Computed values

Compound; Symmetry; System; Theory; Remark; Surface formation energy [J/m^2]
WTa₂ (001) surface; I4/mmm; 4.9 Å thick layer; WC; doubtful: it includes the strain energy of another functional's geometry; 2.9
Cu₃Ni₂Pt (112̄0) surface; P6̄m2; 7.7 Å thick layer; HISS; doubtful: it includes the strain energy of another functional's geometry; 0.5
InTeS (100) surface; Cmcm; 7.8 Å thick layer; HSE06; doubtful: it includes the strain energy of another functional's geometry; 0.6
CdKRbO₂ (100) surface; I4mm; 8.0 Å thick layer; HSE06; -; 0.3
MoPd7; I4/mmm; (100) surface, 3.9 Å film; HSE06; doubtful: it includes the strain energy of another functional's geometry; 1.6
In₄NP₂As (010) surface; Cm; 8.0 Å thick layer; PET-MAD-S 1.6 (machine-learned potential); -; 0.6
AlMgCa (101̄0) surface; P6̄2m; 13.5 Å thick layer; HSE03; doubtful: it includes the strain energy of another functional's geometry; 0.9
InAg₅Sr (100) surface; I4̄m2; 7.2 Å thick layer; HSEsol; doubtful: it includes the strain energy of another functional's geometry; 0.9